compound & symmetry & system & theory & remark & result \\
\hline
trigonal Sn$_{3}$SeTe$_{2}$ & P$\bar{3}$m1, no. 164 & (0001) biaxial strain, ε$_{∥}$ = -2.25%, ε$_{⊥}$ = 0 & GGA-PBE & - & E$_{strained}$ − E$_{unstrained}$ 10.58 meV/atom; mean in-plane normal stress in the tension-positive convention -2.515 GPa \\
rhombohedral W$_{6}$Cr$_{7}$ & R$\bar{3}$m, no. 166 & - & LDA & doubtful: it includes the strain energy of another functional's geometry & E$_{f}$ 0.1 eV per atom \\
tetragonal MnFe$_{3}$Ni$_{4}$ & I4/mmm, no. 139 & - & MEAM (force field) & - & V/N 12 Å^3/atom \\
AuCuPd & P2/m & +1.2% shear strain between [100] and [010] & GGA-PBE & doubtful: it includes the strain energy of another functional's geometry & E$_{strained}$ − E$_{unstrained}$ 0.635 meV/atom \\
cubic ZrMnCoAl & F$\bar{4}$3m, no. 216 & - & rSCAN & doubtful & V/N 15 Å^3/atom \\
orthorhombic HfTaNb$_{2}$C$_{4}$ & Cmmm, no. 65 & - & MACE-MPA-0 (machine-learned potential) & without LO-TO splitting & ω$_{max}$(Γ) 703 cm^-1 \\
hexagonal Lu$_{3}$Ni$_{8}$Al & P6$_{3}$/mmc, no. 194 & - & GGA-PBE & - & magnetic moment 0.0 μB per atom \\
Y2HfTiO7 & Cm & - & r²SCAN & doubtful & hole conductivity effective mass (directional harmonic mean) 3.590 mₑ \\